## CH2CHC adsorbed on Si-terminated IrSi(011) (axes b < a < c)
r2SCAN+rVV10//rev-vdW-DF2 results
remark: the same calculation in rev-vdW-DF2 missed its lab check
formation energy (against CH4(g) and H2(g)): 3.64 eV

## F on O's site in amorphous In-Zn oxide (In:Zn = 1:5), at an O site originally bonded to Zn at 1.93 Å, Zn at 1.99 Å, Zn at 2.04 Å, Zn at 2.07 Å, Fermi level at the conduction band minimum, against ½F2 and ½O2
DD-PBE0 results
remark: a learned potential made the glass; not checked against measurements; one site in one model
formation energy (charge +1): -1.00 eV
formation energy (charge -1): 0.71 eV

## interstitial F in non-crystalline InGaZnO4, mean over 3 sites with 1 In + 2 Zn around the defect's anion, Fermi level at the conduction band minimum, against ½F2
HSE06 hybrid DFT results
remark: a learned potential made the glass; not checked against measurements
formation energy (charge -1): -3.17 eV

## CCHCHCHCCHCH2CO adsorbed on the Rh(111) surface
r2SCAN+rVV10//rev-vdW-DF2 results
remark: the same calculation in rev-vdW-DF2 missed its lab check; the slab's lower magnetic state isn't used
formation energy (against CH4(g), H2O(g) and H2(g)): 8.05 eV

## an O vacancy near the interface of amorphous HfO2 on amorphous InGaZnO4, 1.4 Å into the amorphous InGaZnO4 from interface 1, at a site bonded to 1 Ga + 2 Zn, Fermi level at the VBM of amorphous InGaZnO4, against O2 molecules
r2SCAN meta-GGA results
remark: one site in one model; includes a wider rearrangement of the stack; not converged with the cell's size; a lower structure may be missing; not checked against measurements
formation energy (charge +2): -2.13 eV

## CH3N(CH2)NH2 adsorbed on the Ru(0001) surface
r2SCAN+rVV10//rev-vdW-DF2 results
remark: the same calculation in rev-vdW-DF2 missed its lab check
formation energy (against CH4(g), NH3(g) and H2(g)): 1.84 eV

## interstitial O in amorphous In-Ga-Zn oxide (In:Ga:Zn = 1:2:1), at a site where it rests at charge 0 as a peroxide ion, with O bonded to Ga at 1.87 Å, Zn at 2.22 Å, and O bonded to Zn at 1.96 Å, In at 2.15 Å, Fermi level at the conduction band minimum, against ½O2
HSE06 hybrid DFT results
remark: a learned potential made the glass; not checked against measurements, and a related check on crystals missed; one site in one model
formation energy (charge 0): 1.23 eV
formation energy (charge -2): -0.81 eV

## O_i in a-In-Ga-Zn-O (In:Ga:Zn = 10:1:1), where, in charge state 0, a peroxide bond joins an O with 2.18 and 2.26 Å bonds to In and an O with 2.16 and 2.22 Å bonds to In, E_F at the conduction band bottom, referenced to half the energy of O2
HISS results
remark: a learned potential made the glass; not checked against measurements, and a related check on crystals missed; a single hole may be bound too weakly; one site in one model
formation energy (charge -1): 0.50 eV

## Cl_O in amorphous In-Ga-Zn-O (In:Ga:Zn = 3:1:1), mean over sites, Fermi level at the conduction band minimum, against ½Cl2 and ½O2
HISS results
remark: a learned potential made the glass; not checked against measurements; the sites that gave a value needn't be typical; some sites trap no further electrons; some of its traps are shallow in r2SCAN, and may ionise in a larger cell
formation energy (charge -1): 3.22 eV

## cyclo[CCH2CCHCHCHCHCH] adsorbed on Si-terminated PtSi(011) (axes b < a < c)
rev-vdW-DF2 results
remark: this method missed its lab check
formation energy (against CH4(g) and H2(g)): 8.97 eV

## Ti(N(CH3)2)3 adsorbed on a (110)-oriented, aluminum-terminated Al3Ti substrate
optB88-vdW//rev-vdW-DF2 results
remark: the same calculation in rev-vdW-DF2 missed its lab check
formation energy (against Ti(s), CH4(g), NH3(g) and H2(g)): 1.86 eV

## CH3N(CH2)CH3 adsorbed on the Ir(111) surface
RPBE//rev-vdW-DF2 results
remark: the same calculation in rev-vdW-DF2 missed its lab check
formation energy (against CH4(g), NH3(g) and H2(g)): 3.22 eV

## F_i in a-In-Ga-Zn-O (In:Ga:Zn = 3:2:1), fluoride site in the -1 state, F–cation distances 2.00 Å (Ga), 2.30 Å (In), 2.51 Å (In), E_F at the CB edge, vs. ½F2
HISS results
remark: a learned potential made the glass; not checked against measurements; one site in one model
formation energy (charge -1): -3.59 eV

## CH3CNCH2 adsorbed on δ-Ni2Si(100) (b < a < c setting) with Ni termination
RPBE//rev-vdW-DF2 results
remark: the same calculation in rev-vdW-DF2 missed its lab check
formation energy (against CH4(g), NH3(g) and H2(g)): 4.42 eV

## SiH3SiH2 adsorbed on Si-terminated hexagonal MoSi2(10-11)
rev-vdW-DF2 results
remark: this method missed its lab check; a bond is so stretched that an adsorbate may be little more than its pieces; some starts fell apart, so it may be short-lived
formation energy (against SiH4(g) and H2(g)): -0.99 eV

## N_O in amorphous In-Ga-Zn-O (In:Ga:Zn = 1:1:4), where the host O had bonds of 1.82 Å to Ga and 1.89 and 1.92 Å to Zn, Fermi level at the bottom of the conduction band, with respect to 1/2 N2 and 1/2 O2
HSE06 hybrid DFT results
remark: a learned potential made the glass; not checked against measurements, and a related check on crystals missed; one site in one model
formation energy (charge +1): 6.12 eV
formation energy (charge -1): 4.52 eV

## F_i in a-In-Ga-Zn-O (In:Ga:Zn = 4:2:3), site of a twofold-coordinated fluoride anion at charge -1, F–Zn and F–In distances of 2.04 and 2.13 Å respectively, Fermi energy at the conduction band edge, with respect to ½F2
r2SCAN meta-GGA results
remark: a learned potential made the glass; not checked against measurements; one site in one model
formation energy (charge -1): -2.98 eV

## Co(CH3N(CH2)CH2CH2N(CH3)CH3)Cl2(ads) on CoAl(110) (Al/Co termination)
RPBE//rev-vdW-DF2 results
remark: the same calculation in rev-vdW-DF2 missed its lab check
formation energy (against Co(s), CH4(g), NH3(g), HCl(g) and H2(g)): 6.87 eV

## N-doped amorphous In-Zn-O (one N_O, In:Zn = 2:1), oxygen position formerly bound to zinc (2.09 Å) and indium (2.15, 2.17, 2.21 Å), electron chemical potential at the CBM, atomic references ½N2 and ½O2
HISS results
remark: a learned potential made the glass; not checked against measurements, and a related check on crystals missed; a single hole may be bound too weakly; one site in one model
formation energy (charge 0): 4.75 eV

## SiHOC(CF3)(CHC(CF3)(O)) adsorbed on Cu(111)
r2SCAN+rVV10//rev-vdW-DF2 results
remark: the same calculation in rev-vdW-DF2 missed its lab check
formation energy (against H2O(g), CH4(g), SiH4(g), HF(g) and H2(g)): 9.01 eV

## Ni(cyclo[CCHCHCHCH])(CH2CHCH2) adsorbed on Al/Ni-terminated NiAl(110) precovered with 3.2 I per nm², 0.94 nm² surface supercell
rev-vdW-DF2 results
remark: this method missed its lab check on clean surfaces; the layer rearranges into a higher form than its reference, and a lower one may exist
formation energy (against Ni(s), CH4(g) and H2(g)): 8.93 eV
change in adsorption energy from the clean surface (positive if weaker): 0.24 eV

## AlCl3F adsorbed on Al-terminated γ-TiAl(110)
RPBE//rev-vdW-DF2 results
remark: the same calculation in rev-vdW-DF2 missed its lab check
formation energy (against Al(s), HCl(g), HF(g) and H2(g)): -5.27 eV

## CH2CHC adsorbed on Ru/Si-terminated CsCl-type RuSi(110)
rev-vdW-DF2 results
remark: this method missed its lab check
formation energy (against CH4(g) and H2(g)): 3.27 eV

## vacant O site near the boundary between non-crystalline Al2O3 and non-crystalline In3GaZn2O8, 6.7 Å into the a-In3GaZn2O8 layer from interface 2, bonded to 4 In, E_F at E_V(a-In3GaZn2O8), reference: O2 molecules
r2SCAN meta-GGA results
remark: one site in one model; not checked against measurements
formation energy (charge 0): 2.91 eV

## Cu(CH3CH(CH2)NC(CH3)NCH(CH3)CH3) adsorbed on Al-terminated θ-CuAl2(001)
optB88-vdW//rev-vdW-DF2 results
remark: the same calculation in rev-vdW-DF2 missed its lab check
formation energy (against Cu(s), CH4(g), NH3(g) and H2(g)): 5.29 eV

## Mo/N-terminated β-Mo2N(001) with adsorbed CH2CH
rev-vdW-DF2 results
remark: this method missed its lab check
formation energy (against CH4(g) and H2(g)): 1.31 eV

## interstitial O in amorphous In-Ga-Zn oxide (In:Ga:Zn = 1:1:2), at a site where it rests at charge 0 as a peroxide ion, with O bonded to Zn at 1.96 Å, In at 2.16 Å, and O bonded to Zn at 2.00 Å, Zn at 2.25 Å, Fermi level at the conduction band minimum, against ½O2
HISS results
remark: a learned potential made the glass; not checked against measurements, and a related check on crystals missed; one site in one model
formation energy (charge 0): 0.83 eV
formation energy (charge -2): -1.67 eV

## CHCCHCC on the Al/Rh-terminated (110) surface of RhAl
r2SCAN+rVV10//rev-vdW-DF2 results
remark: the same calculation in rev-vdW-DF2 missed its lab check
formation energy (against CH4(g) and H2(g)): 8.16 eV

## SiCl2I adsorbed on Si-terminated tetragonal WSi2(112)
optB88-vdW//rev-vdW-DF2 results
remark: the same calculation in rev-vdW-DF2 missed its lab check
formation energy (against HCl(g), SiH4(g), HI(g) and H2(g)): -3.70 eV

## CH2C(NH)NH2 on the Ni/Si-terminated (111) surface of NiSi
optB88-vdW//rev-vdW-DF2 results
remark: the same calculation in rev-vdW-DF2 missed its lab check
formation energy (against CH4(g), NH3(g) and H2(g)): 1.04 eV

## interstitial Cl in amorphous In-Ga-Zn oxide (In:Ga:Zn = 2:3:1), at a site where it rests at charge -1 as a chloride ion, with Cl bonded to In at 2.48 Å, In at 2.70 Å, In at 2.76 Å, Fermi level at the conduction band minimum, against ½Cl2
HISS results
remark: a learned potential made the glass; not checked against measurements; one site in one model
formation energy (charge -1): -1.21 eV

## O_i in a-In-Ga-O (In:Ga = 1:5), at a site where it rests at charge 0 as a peroxide ion, with O bonded to Ga at 1.88 Å, In at 2.13 Å, and O bonded to Ga at 1.86 Å, Fermi level at the conduction band minimum, against ½O2
HSE06 hybrid DFT results
remark: a learned potential made the glass; not checked against measurements, and a related check on crystals missed; one site in one model; includes a lasting rearrangement of the glass
formation energy (charge -2): -1.61 eV